Computed values

| crystal | space group | system | theory | result |
|---|---|---|---|---|
| La₃Si₂ | P4/mbm | under 3 GPa | DFT (LDA) | N(E) within ~0.2 eV of EF 1.106 states/eV per atom |
| GaAgOSe | R3m | - | DFT-PBEsol | N(E) within ~0.2 eV of EF 0.241 states/eV per atom; average vF 4.373 10⁵ m/s |
| CuNiLi₂O₄ | P2/m | - | DFT-PBEsol | N(E) within ~0.2 eV of EF 0.150 states/eV per atom; relative total energy (I4̄m2 phase taken as zero) -17.85 meV atom⁻¹ |
| CdSr₃ | Fm3̄m | - | PBE+D3 | N(E) within ~0.2 eV of EF 0.933 states/eV per atom; average vF 2.892 10⁵ m/s |